Simulation summary

With HSE, we obtain for tetragonal intermetallic Pd2CuAl(100) surface [I4/mmm] (6.0-Å-thick slab) (remark: doubtful) an electronic DOS in a window of about ±0.2 eV centered on the Fermi energy of 0.177 states/eV per atom. Calculations on a (111) thin film of intermetallic CoPt3 (roughly 11 Å in thickness, outermost Co sites occupied by Ti) with PBEsol+SOC yield an electronic DOS in a window of about ±0.2 eV centered on the Fermi energy of 1.375 states/eV per atom, a maximum atom-resolved spin moment of 1.973 μB and a largest single-atom μ_orb (magnitude) of 0.091 μB.